Q: What does r²SCAN+rVV10 give for a substrate-free HfO2 film 6 cation layers thick, cut parallel to the (001) plane of the tetragonal P42/nmc crystal (indices referred to a 3.6 × 3.6 × 5.2 Å cell, in-plane lattice parameters optimized, as-cut areas used, clean surfaces) (remark: not checked against measurements; the film left that phase as it relaxed, and what it became depends on the search)?
A: The lower principal in-plane strain from the bulk's lattice (positive if tensile) is -6.49 %, the higher principal in-plane strain from the bulk's lattice (positive if tensile) is 7.50 % and the energy gained by relaxing the in-plane lattice is 147.8 meV per cation.

Q: What does r2SCAN meta-GGA give for the (N_Si–Ge_Si) defect complex in Si (charge -1, C3v symmetry, atom: the defect's N, with 3 Si as neighbours)?
A: The largest wavenumber from the one-atom partial Hessian (rest of the lattice frozen) is 621 cm-1, the single-atom vibrational frequency along the axis of intermediate stiffness with all other atoms frozen is 611 cm-1 and the single-atom vibrational frequency in the softest direction with all other atoms frozen is 296 cm-1.

Q: What does r²SCAN-D4//ωB97X-D3(BJ) give for the gas-phase dissociative ionization e⁻ + iPr-amd → (CH3)2CHNC(CH3)N + iPr⁺ + 2 e⁻ (parent molecule: the neutral radical of the N,N'-diisopropylacetamidinato ligand) (remark: not checked against measurements)?
A: The thermodynamic energy threshold E_thr at 0 K is 10.25 eV.

Task: estimate the B3LYP-D4/C-PCM result for the Si–N bond-breaking reaction of Si(OH)3-N(SiH3)2 (a cluster representing silicon nitride) with F⁻ and NH4⁺ in water (3 additional explicit water molecules, 1 M preassociated etchant, associative pathway) (remark: this method missed its lab check; ωB97M-V's Si-N barriers are far below those from measured etch rates).
Answer: Gibbs energy change at 25 °C on going from the structure at the foot of the ωB97M-V barrier to the one at its top 72.6 kJ mol⁻¹

Task: estimate the transition-state theory on PBE0-D3(BJ) result for the gas-phase reaction Si2Cl6 + NH3 → SiCl3(NH2) + SiHCl3 (remark: not checked against measurements; the barrier from the reactants' complex may be much higher).
Answer: log10 of the pseudo-first-order rate constant in s⁻¹ at 100 Pa of co-reactant and 200 °C -10.3, log10 of the pseudo-first-order rate constant in s⁻¹ at 100 Pa of co-reactant and 300 °C -7.9 and log10 of the pseudo-first-order rate constant in s⁻¹ at 100 Pa of co-reactant and 400 °C -6.3

Q: What does r²SCAN+rVV10//PBE0-D3(BJ) give for the gas-phase reaction Al(acac)Cl2 → Al(acac)Cl + Cl (acac: acetylacetonate) (remark: not checked against measurements)?
A: The enthalpy of reaction at 298 K is 517.7 kJ mol⁻¹.

Q: What does r²SCAN on HSE06 geometries give for the (V_Al–Cl_O) defect complex in alpha-Al2O3 (charge -1, spin 1/2, about C1 symmetry, nucleus: Al with 6 O at 1.85 to 1.97 Å, 3.01 Å from the atom with the most spin)?
A: The ²⁷Al CQ is 1.52 MHz and the spin density integrated over the atom's Voronoi cell is -0.001 electrons.

Task: estimate the r²SCAN+rVV10 on rescaled r²SCAN geometries result for vacancy-trapped chlorine in Rh (Fm-3m) (Cl adjacent to 12 Rh, relative to the vacancy-free host and Cl2 gas) (remark: not checked against measurements).
Answer: dissolution energy neglecting zero-point vibrations 2.64 eV and zero-point-corrected dissolution energy (zero-point term from r²SCAN) 2.64 eV

Q: What does HISS give for near-interface H interstitial in Si4O5N2/Si(001) (0.9 Å into Si from interface 2, 1 N bond(s) at q = +1, 1 Si bond(s) at q = -1) (remark: one site in one model; its depth differs with its charge; the same calculation in HSE06 missed its lab check)?
A: The effective Hubbard correlation energy U of the defect at charge 0 is -0.53 eV.

Q: What does optB88-vdW//rev-vdW-DF2 give for cyclo[C(CH2CH3)(SiI)CHCHCHCH]* → cyclo[C(CH2CH3)(Si)CHCHCHCH]* + I* on Si-terminated IrSi(011) (b < a < c) (remark: the same calculation in rev-vdW-DF2 missed its lab check; the saddle has no imaginary mode on a rigid slab)?
A: The forward activation barrier from the adsorbed reactant is 0.13 eV.

Task: estimate the HSE06 hybrid DFT result for an Al atom (bonded to 4 O at 1.74 to 1.82 Å; 6.5 Å into the amorphous Al2O3 from the interface) in a stack of Al2O3 on the Ga-terminated GaAs(001) surface (remark: one small model of the interface).
Answer: IAO partial charge on Al in the ground state 1.35 e

Task: estimate the PBE0-D3(BJ) result for the gas-phase reaction Ta(CH3O)5 → TaO(CH3O)4 + CH3 (remark: not checked against measurements).
Answer: enthalpy of reaction at 298 K 353.6 kJ mol⁻¹ and ΔrS(298 K, 1 bar) 165 J/(mol K)

Task: estimate the a collision-limit estimate on PBE0-D3(BJ) with Lindemann falloff result for the gas-phase reaction RuOF4 → RuOF3 + F (remark: not checked against measurements).
Answer: lg(k_upper / s⁻¹) at 300 °C, 100 Pa of N2 -8.5

Q: What does LAK on r²SCAN geometries give for an O atom (bonded to 1 In, 2 Ga and 1 Zn; 3.15 Å from the defect) at an O vacancy (charge 0; the missing O was bonded to 1 Ga and 3 Zn; nearest metals Zn at 1.4 Å, Zn at 1.6 Å, Zn at 2.0 Å, Ga at 2.5 Å and Zn at 2.9 Å) in amorphous 1:3:6 indium-gallium-zinc oxide (remark: such values missed their lab check; a learned potential made the glass)?
A: The C_Q (e²qQ/h) of ¹⁷O is 3.52 MHz.

Task: estimate the harmonic transition-state theory on RPBE//rev-vdW-DF2 result for the reaction CH3CCH2* → CH2CCH2* + H* on Si-terminated NiSi2(111).
Answer: log₁₀ of the forward rate constant kf (s⁻¹) at 200 °C 0.7, log₁₀ of the forward rate constant kf (s⁻¹) at 300 °C 2.6, log₁₀ of the forward rate constant kf (s⁻¹) at 400 °C 4.0 and log10 kb (s⁻¹ per site, unit coverages) at 300 °C 5.5

Task: estimate the DFT (PBEsol) result for LaLuO3 perovskite ((001) epitaxial film at a biaxial misfit strain of -3%, P21/m phase, pseudocubic axes chosen so that a ≤ b) (remark: not checked against measurements).
Answer: a-axis lattice constant 4.014 Å, cell parameter along the b axis 4.014 Å, c-axis length 4.254 Å, Vf.u. 68.50 Å³, mean bridging-anion bond angle between neighbouring octahedra 142.1 deg and maximum absolute deviation of the lattice angles α, β, γ from 90° 1.7 deg